Simulation summary

At the PBEsol on HSE06 geometries level, Mo_Hf in m-HfO2 (charge -3, spin 1/2, about C1 symmetry, nucleus: Mo with 5 O at 2.04 to 2.27 Å and 1 Hf at 2.74 Å, part of the defect and with the most spin) (remark: transition-metal guests' couplings missed their lab check; this charge is never the stable one; the orbital term is left out, and may be large) shows an isotropic ⁹⁵Mo hyperfine coupling a of 61.5 MHz and an axial ⁹⁵Mo hyperfine coupling b (A∥ = a + 2b) of 24.7 MHz.